Computed values

Within r²SCAN, BaSe3 (space group Cmcm) is found to have an energy of formation of -1.18 eV per atom.
Li2PtSb (space group F-43m) was studied in rev-vdW-DF2, where its energy of formation equals -0.59 eV per atom.
Within r²SCAN+D3(BJ), NaInH4 (space group Cmcm) is found to have an energy of formation of -0.04 eV per atom.
Within RPA@r²SCAN, CaLiZrIn (space group F-43m) is found to have an energy of formation of -0.04 eV per atom.